Computed values

crystal & symmetry & system & theory & remark & net spin moment of the cell [μB] & largest spin moment on one atom [μB] \\
\hline
cubic F₆FeNb & Fm3̄m & neutral Fe-on-Nb antisite defect, 32 atoms per supercell & r2SCAN+rVV10 & - & 19 & 4.049 \\
double perovskite Ba2CdWO6 & Fm-3m & Ga substituting for Cd, 1 in 4 & r2SCAN+D3(BJ) & - & 1 & 0.169 \\
rhombohedral Ni₂O₆SrTe & R3 & neutral vacancy on the Te sublattice, 40 atoms per supercell & PBEsol & doubtful: a label or description may not fit the structure that was computed & 2 & 1.326 \\
triclinic Au₃O₆Sc & P1̄ & P atom occupying an O lattice site (site 2 of 3), dopant: P, 8.33% & r2SCAN+rVV10 & - & 1 & 0.426 \\